Computed values

the lithium tin selenide Li2Sn2Se3 (space group C2/m, no. 12) was studied in sX-LDA (remark: doubtful: so small a gap may close between the k-points), where its computed band gap equals 0.09 eV.

Cd2Al2SiGeO8F2 (space group C2, no. 5) was studied in mBJ, where its computed band gap equals 5.06 eV.